- In3Te (Pnma), (001) surface, 12.9 Å film: PBEsol E_surf 0.3 J/m^2